Simulation summary

r2SCAN gives the (112̄0) face of Al₂Ga₂YLa (space group #164) (film 8.6 angstroms in thickness) a work function of 3.98 eV.
PET-OMAD-S (machine-learned potential) gives the neutral Ta vacancy (Vac_{Ta}) in VTa₂TiSi₈ (space group #5) (36-atom supercell, elemental reference states) a formation energy of 1.65 eV.
PBEsol gives the (112̄0) face of AlV₂N (space group #194) (film 7.1 angstroms in thickness) a work function of 3.86 eV.
r²SCAN+D3(BJ)-ATM gives AgSrSi (space group #194) a density of states within about 0.4 eV of the Fermi level of 0.681 states/eV per atom.